PW91 gives B2 NiMn (remark: not the ground state) a density of states within about 0.4 eV of the Fermi energy of 0.853 states/eV per atom and a largest single-site spin moment (m_max) of 3.366 μB. DFT (PBEsol) gives hexagonal OsNa2S4 (P-62m) a density of states within about 0.4 eV of the Fermi energy of 0.669 states/eV per atom. DFT (r2SCAN) predicts that Fe (I4/mmm) (-0.5% biaxial strain in the (001) plane) has a density of states within about 0.4 eV of the Fermi energy of 1.085 states/eV per atom, a largest single-site spin moment (m_max) of 2.469 μB, a strain energy per atom of 0.376 meV atom⁻¹ and an avg. in-plane stress (+ = tension) of -1.399 GPa. In experiments on unstrained Fe (γ, Fm-3m), the ordered moment is 0.7 μB (for Fe, neutron diffraction). DFT (r2SCAN) predicts that orthorhombic WVO5 (Pmn2_1) (-2.4% biaxial strain in the (001) plane) has a density of states within about 0.4 eV of the Fermi energy of 0.157 states/eV per atom, a spin polarisation in the vicinity of the Fermi level of 74.62 %, a largest single-site spin moment (m_max) of 0.867 μB, a strain energy per atom of 12.92 meV atom⁻¹ and an avg. in-plane stress (+ = tension) of -5.807 GPa. DFT (PBE) predicts that Ru2Al9 (P21/c) has a density of states within about 0.4 eV of the Fermi energy of 0.377 states/eV per atom, a polycrystalline shear modulus in the Voigt-Reuss-Hill approximation of 47.86 GPa and a VRH-averaged elastic modulus E of 123.6 GPa. WC+SOC gives Au (Fm-3m) a density of states within about 0.4 eV of the Fermi energy of 0.300 states/eV per atom. DFT (r2SCAN) gives orthorhombic Hf3ZrSi4 (Cmc2_1) a density of states within about 0.4 eV of the Fermi energy of 0.260 states/eV per atom. DFT (r2SCAN) gives monoclinic Co4GeSi3 (P2_1) (at 2.5 GPa) a density of states within about 0.4 eV of the Fermi energy of 0.330 states/eV per atom. DFT (LDA) gives W3Mo3Co7 (R3m) (on the lattice of Nb3Mo3Co7) a density of states within about 0.4 eV of the Fermi energy of 1.142 states/eV per atom, a spin polarisation in the vicinity of the Fermi level of -3.22 % and a largest single-site spin moment (m_max) of 0.699 μB. rev-vdW-DF2 predicts that monoclinic Ti4Se3Te5 (Pm) has a density of states within about 0.4 eV of the Fermi energy of 0.439 states/eV per atom. DFT (LDA) predicts that SiGe5Sb8 (Pm) has a density of states within about 0.4 eV of the Fermi energy of 0.341 states/eV per atom. DFT (r2SCAN) gives zeta phase Zn13Fe a density of states within about 0.4 eV of the Fermi energy of 0.277 states/eV per atom. rev-vdW-DF2 predicts that orthorhombic ScBN2 (Amm2) (on the lattice of AlBN2) has a density of states within about 0.4 eV of the Fermi energy of 0.171 states/eV per atom. DFT (PBEsol) predicts that monoclinic Nb3Ta2TiN6 (Cm) (+2.25% shear strain between [001] and [010]) has a density of states within about 0.4 eV of the Fermi energy of 0.356 states/eV per atom, a strain energy per atom of 2.811 meV atom⁻¹ and a shear stress σ_s of 3.875 GPa. rev-vdW-DF2 gives MgCuO2 (P4mm) (remark: doubtful) a density of states within about 0.4 eV of the Fermi energy of 0.297 states/eV per atom. rSCAN gives hexagonal MoB2 (P6_3/mmc) (at 4 GPa) a density of states within about 0.4 eV of the Fermi energy of 0.264 states/eV per atom. DFT (r2SCAN) gives hexagonal TaMo3S8 (P-6m2) (remark: doubtful) a density of states within about 0.4 eV of the Fermi energy of 0.167 states/eV per atom. DFT (PBE) gives rutile VO2 (P42/mnm) (spins alternating (101) planes) a density of states within about 0.4 eV of the Fermi energy of 0.780 states/eV per atom, a largest single-site spin moment (m_max) of 0.533 μB and an energy difference E − E_FM (reference initialized as FM) of 97.70 meV per V atom. DFT (PBE) gives monoclinic Pd7Se2 (P2_1/c) (-1.2% biaxial strain in the (010) plane) a density of states within about 0.4 eV of the Fermi energy of 0.570 states/eV per atom. DFT (PBE) predicts that trigonal V2HfSi3C6 (P31m) has a density of states within about 0.4 eV of the Fermi energy of 0.443 states/eV per atom. DFT (PBEsol) gives rhombohedral NbHf6C4N3 (R3m) (-1% biaxial strain in the (11-20) plane) a density of states within about 0.4 eV of the Fermi energy of 0.214 states/eV per atom, a strain energy per atom of 4.246 meV atom⁻¹ and an avg. in-plane stress (+ = tension) of -5.927 GPa. DFT (PBE) predicts that C14 Fe2Hf (P6_3/mmc) has a density of states within about 0.4 eV of the Fermi energy of 0.869 states/eV per atom, a spin polarisation in the vicinity of the Fermi level of -8.34 % and a largest single-site spin moment (m_max) of 1.806 μB. DFT (r2SCAN) predicts that TaWAl10 (P312) (remark: doubtful) has a density of states within about 0.4 eV of the Fermi energy of 0.265 states/eV per atom. rev-vdW-DF2 gives trigonal Hf3Si3C4Ge2 (P3m1) a density of states within about 0.4 eV of the Fermi energy of 0.284 states/eV per atom.